compound; symmetry; case; method; volumetric strain at a shear strain of 42% [%]; volumetric strain at a shear strain of 45.5% [%]
CdTe; No. 216; fully relaxed (110)[1-10] shear deformation; r2SCAN; -7.3; -8.5